{"formula": "LaY2ScAs4", "sg": "P2/m", "xc": "r2SCAN+rVV10", "4s orbital population per As atom (occupied states)": 1.5, "occupied As 4s band center relative to the Fermi level [eV]": -10.17, "4p orbital population per As atom (occupied states)": 4.0, "occupied As 4p band center relative to the Fermi level [eV]": -2.16}
{"formula": "Hf2IrGa", "sg": "P21/m", "xc": "DFT (r2SCAN)", "5d orbital population per Hf atom (occupied states)": 2.9, "occupied Hf 5d band center relative to the Fermi level [eV]": -2.68, "5d orbital population per Ir atom (occupied states)": 7.8, "occupied Ir 5d band center relative to the Fermi level [eV]": -3.50, "4s orbital population per Ga atom (occupied states)": 1.2, "occupied Ga 4s band center relative to the Fermi level [eV]": -6.95}
{"formula": "C5H5ClCuN3O2", "sg": "P21/c", "xc": "r2SCAN+rVV10", "3d orbital population per Cu atom (occupied states)": 9.8, "occupied Cu 3d band center relative to the valence band maximum [eV]": -1.05, "2p orbital population per C atom (occupied states)": 2.4, "occupied C 2p band center relative to the valence band maximum [eV]": -6.58, "2p orbital population per O atom (occupied states)": 4.3, "occupied O 2p band center relative to the valence band maximum [eV]": -5.12}
{"formula": "CuMnFeS4", "sg": "P4122", "xc": "DFT (r2SCAN)", "3d orbital population per Cu atom (occupied states)": 9.6, "occupied Cu 3d band center relative to the Fermi level [eV]": -2.51, "3d orbital population per Mn atom (occupied states)": 5.3, "occupied Mn 3d band center relative to the Fermi level [eV]": -3.71, "3d orbital population per Fe atom (occupied states)": 6.1, "occupied Fe 3d band center relative to the Fermi level [eV]": -4.49}
{"formula": "TlGe3Br7", "sg": "C2/m", "xc": "r2SCAN+rVV10", "4p orbital population per Br atom (occupied states)": 5.3, "occupied Br 4p band center relative to the valence band maximum [eV]": -2.38}
{"formula": "Ni7AlSn2As2", "sg": "I4/mmm", "xc": "DFT (r2SCAN)", "5p orbital population per Sn atom (occupied states)": 2.6, "occupied Sn 5p band center relative to the Fermi level [eV]": -3.33, "4s orbital population per As atom (occupied states)": 1.7, "occupied As 4s band center relative to the Fermi level [eV]": -11.35, "4p orbital population per As atom (occupied states)": 3.6, "occupied As 4p band center relative to the Fermi level [eV]": -3.69}
{"formula": "YZnInS3", "sg": "Cmcm", "xc": "DFT (r2SCAN)", "3p orbital population per S atom (occupied states)": 4.9, "occupied S 3p band center relative to the valence band maximum [eV]": -2.68}
{"formula": "Ni3InN", "sg": "Pm-3m", "xc": "DFT (r2SCAN)", "2p orbital population per N atom (occupied states)": 4.3, "occupied N 2p band center relative to the Fermi level [eV]": -6.39}
{"formula": "Ti2NiRu", "sg": "P4/mmm", "xc": "DFT (r2SCAN)", "3d orbital population per Ti atom (occupied states)": 2.8, "occupied Ti 3d band center relative to the Fermi level [eV]": -2.52, "3d orbital population per Ni atom (occupied states)": 8.8, "occupied Ni 3d band center relative to the Fermi level [eV]": -2.71, "4d orbital population per Ru atom (occupied states)": 7.4, "occupied Ru 4d band center relative to the Fermi level [eV]": -3.19}
{"formula": "CrNi5Pd2", "sg": "I4/mmm", "xc": "DFT (r2SCAN)", "3d orbital population per Cr atom (occupied states)": 5.1, "occupied Cr 3d band center relative to the Fermi level [eV]": -2.08, "3d orbital population per Ni atom (occupied states)": 8.8, "occupied Ni 3d band center relative to the Fermi level [eV]": -2.00, "4d orbital population per Pd atom (occupied states)": 9.3, "occupied Pd 4d band center relative to the Fermi level [eV]": -3.23}
{"formula": "RbNp2Cl11", "sg": "Ibam", "xc": "r2SCAN+U", "4p orbital population per Rb atom (occupied states)": 6.0, "occupied Rb 4p band center relative to the valence band maximum [eV]": -9.16, "6d orbital population per Np atom (occupied states)": 2.4, "5f orbital population per Np atom (occupied states)": 3.7, "occupied Np 5f band center relative to the valence band maximum [eV]": -1.32, "3p orbital population per Cl atom (occupied states)": 5.2}
{"formula": "C13H19NO6", "sg": "P21", "xc": "r2SCAN+rVV10", "2p orbital population per N atom (occupied states)": 3.3, "occupied N 2p band center relative to the valence band maximum [eV]": -4.48}
{"formula": "CaNiSi4O10", "sg": "P2", "xc": "r2SCAN+U", "3d orbital population per Ni atom (occupied states)": 8.1, "occupied Ni 3d band center relative to the valence band maximum [eV]": -2.89, "3p orbital population per Si atom (occupied states)": 0.9, "occupied Si 3p band center relative to the valence band maximum [eV]": -5.66, "2p orbital population per O atom (occupied states)": 5.2, "occupied O 2p band center relative to the valence band maximum [eV]": -3.66}
{"formula": "AgMgZnF6", "sg": "C2/c", "xc": "DFT (r2SCAN)", "4d orbital population per Ag atom (occupied states)": 9.3, "occupied Ag 4d band center relative to the valence band maximum [eV]": -2.21, "3d orbital population per Zn atom (occupied states)": 9.9, "occupied Zn 3d band center relative to the valence band maximum [eV]": -3.49, "2p orbital population per F atom (occupied states)": 5.8, "occupied F 2p band center relative to the valence band maximum [eV]": -3.15}
{"formula": "Pt4GaSn", "sg": "P4/mmm", "xc": "DFT (r2SCAN)", "5d orbital population per Pt atom (occupied states)": 9.0, "occupied Pt 5d band center relative to the Fermi level [eV]": -3.08, "4s orbital population per Ga atom (occupied states)": 1.2, "occupied Ga 4s band center relative to the Fermi level [eV]": -7.46, "4p orbital population per Ga atom (occupied states)": 2.2, "occupied Ga 4p band center relative to the Fermi level [eV]": -4.25}
{"formula": "Ce3GaBr3", "sg": "Pm-3m", "xc": "r2SCAN+rVV10", "5d orbital population per Ce atom (occupied states)": 1.9, "occupied Ce 5d band center relative to the Fermi level [eV]": -2.71, "4f orbital population per Ce atom (occupied states)": 1.2, "occupied Ce 4f band center relative to the Fermi level [eV]": -0.71, "4s orbital population per Ga atom (occupied states)": 1.2, "occupied Ga 4s band center relative to the Fermi level [eV]": -5.77}
{"formula": "GeSi2Se6", "sg": "C2/c", "xc": "r2SCAN+rVV10", "4s orbital population per Ge atom (occupied states)": 1.3, "occupied Ge 4s band center relative to the valence band maximum [eV]": -9.58, "4p orbital population per Ge atom (occupied states)": 2.2, "3p orbital population per Si atom (occupied states)": 2.3, "4p orbital population per Se atom (occupied states)": 4.4, "occupied Se 4p band center relative to the valence band maximum [eV]": -2.50}
{"formula": "C8H12Cl3N5Os", "sg": "C2/c", "xc": "r2SCAN+rVV10", "1s orbital population per H atom (occupied states)": 0.6, "occupied H 1s band center relative to the valence band maximum [eV]": -5.87, "3p orbital population per Cl atom (occupied states)": 5.5, "occupied Cl 3p band center relative to the valence band maximum [eV]": -1.96}
{"formula": "Sc8CuSe3", "sg": "Pm", "xc": "DFT (r2SCAN)", "3d orbital population per Sc atom (occupied states)": 1.9, "occupied Sc 3d band center relative to the Fermi level [eV]": -1.50, "3d orbital population per Cu atom (occupied states)": 9.6, "occupied Cu 3d band center relative to the Fermi level [eV]": -3.49, "4p orbital population per Se atom (occupied states)": 4.7, "occupied Se 4p band center relative to the Fermi level [eV]": -5.00}
{"formula": "CuHgZnF6", "sg": "C2/c", "xc": "r2SCAN+U", "3d orbital population per Cu atom (occupied states)": 9.1, "occupied Cu 3d band center relative to the valence band maximum [eV]": -2.85, "5d orbital population per Hg atom (occupied states)": 9.9, "occupied Hg 5d band center relative to the valence band maximum [eV]": -4.07, "3d orbital population per Zn atom (occupied states)": 10, "occupied Zn 3d band center relative to the valence band maximum [eV]": -3.35}
{"formula": "Ca2AgCoF8", "sg": "Cmmm", "xc": "r2SCAN+U", "4d orbital population per Ag atom (occupied states)": 9.6, "occupied Ag 4d band center relative to the Fermi level [eV]": -2.10, "3d orbital population per Co atom (occupied states)": 6.8, "occupied Co 3d band center relative to the Fermi level [eV]": -4.21, "2p orbital population per F atom (occupied states)": 5.8, "occupied F 2p band center relative to the Fermi level [eV]": -3.88}
{"formula": "Pb2MgFeO6", "sg": "R3", "xc": "r2SCAN+U", "6s orbital population per Pb atom (occupied states)": 1.2, "occupied Pb 6s band center relative to the Fermi level [eV]": -7.54, "6p orbital population per Pb atom (occupied states)": 0.9, "occupied Pb 6p band center relative to the Fermi level [eV]": -4.40, "3d orbital population per Fe atom (occupied states)": 5.6, "occupied Fe 3d band center relative to the Fermi level [eV]": -6.42}
{"formula": "C3H5CdCl3N2", "sg": "C2/c", "xc": "r2SCAN+rVV10", "4d orbital population per Cd atom (occupied states)": 10, "occupied Cd 4d band center relative to the valence band maximum [eV]": -6.43, "2p orbital population per C atom (occupied states)": 2.8, "occupied C 2p band center relative to the valence band maximum [eV]": -4.76, "2p orbital population per N atom (occupied states)": 3.3, "occupied N 2p band center relative to the valence band maximum [eV]": -6.47}
{"formula": "Au2InAl2", "sg": "P63/mmc", "xc": "DFT (r2SCAN)", "5d orbital population per Au atom (occupied states)": 9.5, "occupied Au 5d band center relative to the Fermi level [eV]": -5.73, "5s orbital population per In atom (occupied states)": 1.3, "occupied In 5s band center relative to the Fermi level [eV]": -5.42, "5p orbital population per In atom (occupied states)": 2.2, "occupied In 5p band center relative to the Fermi level [eV]": -3.34}
{"formula": "C10H18N4O3", "sg": "Cmcm", "xc": "r2SCAN+rVV10", "2p orbital population per C atom (occupied states)": 2.8, "occupied C 2p band center relative to the valence band maximum [eV]": -4.86, "1s orbital population per H atom (occupied states)": 0.6, "occupied H 1s band center relative to the valence band maximum [eV]": -5.12, "2p orbital population per O atom (occupied states)": 5.1, "occupied O 2p band center relative to the valence band maximum [eV]": -3.25}
{"formula": "C7H4Ag3O5P", "sg": "P21/c", "xc": "r2SCAN+rVV10", "3p orbital population per P atom (occupied states)": 1.3, "occupied P 3p band center relative to the valence band maximum [eV]": -6.06, "2p orbital population per O atom (occupied states)": 4.9, "occupied O 2p band center relative to the valence band maximum [eV]": -3.87}
{"formula": "K2ICl", "sg": "R-3m", "xc": "r2SCAN+rVV10", "3p orbital population per K atom (occupied states)": 6.0, "occupied K 3p band center relative to the valence band maximum [eV]": -12.33, "5p orbital population per I atom (occupied states)": 5.7, "occupied I 5p band center relative to the valence band maximum [eV]": -0.66, "3p orbital population per Cl atom (occupied states)": 5.8, "occupied Cl 3p band center relative to the valence band maximum [eV]": -1.84}
{"formula": "Zr3Co2Si4", "sg": "C2/m", "xc": "DFT (r2SCAN)", "4d orbital population per Zr atom (occupied states)": 3.2, "occupied Zr 4d band center relative to the Fermi level [eV]": -2.73, "3d orbital population per Co atom (occupied states)": 8.0, "occupied Co 3d band center relative to the Fermi level [eV]": -2.37, "3p orbital population per Si atom (occupied states)": 3.0, "occupied Si 3p band center relative to the Fermi level [eV]": -3.90}
{"formula": "Rh14IrZn", "sg": "Amm2", "xc": "DFT (r2SCAN)", "4d orbital population per Rh atom (occupied states)": 8.2, "occupied Rh 4d band center relative to the Fermi level [eV]": -3.08, "5d orbital population per Ir atom (occupied states)": 7.9, "occupied Ir 5d band center relative to the Fermi level [eV]": -3.46, "3d orbital population per Zn atom (occupied states)": 10, "occupied Zn 3d band center relative to the Fermi level [eV]": -7.13}
{"formula": "CaZnAl3", "sg": "I-4m2", "xc": "DFT (r2SCAN)", "3d orbital population per Zn atom (occupied states)": 9.9, "occupied Zn 3d band center relative to the Fermi level [eV]": -7.67, "3p orbital population per Al atom (occupied states)": 2.7, "occupied Al 3p band center relative to the Fermi level [eV]": -2.97}
{"formula": "NaTlMnBr4", "sg": "P21/m", "xc": "r2SCAN+U+rVV10", "6s orbital population per Tl atom (occupied states)": 2.0, "occupied Tl 6s band center relative to the valence band maximum [eV]": -3.48, "6p orbital population per Tl atom (occupied states)": 0.8, "3d orbital population per Mn atom (occupied states)": 5.2, "occupied Mn 3d band center relative to the valence band maximum [eV]": -2.93, "4p orbital population per Br atom (occupied states)": 5.6}
{"formula": "NbVNi4", "sg": "C2/m", "xc": "DFT (r2SCAN)", "4d orbital population per Nb atom (occupied states)": 4.5, "occupied Nb 4d band center relative to the Fermi level [eV]": -2.98, "3d orbital population per V atom (occupied states)": 3.9, "occupied V 3d band center relative to the Fermi level [eV]": -2.12, "3d orbital population per Ni atom (occupied states)": 8.8, "occupied Ni 3d band center relative to the Fermi level [eV]": -2.13}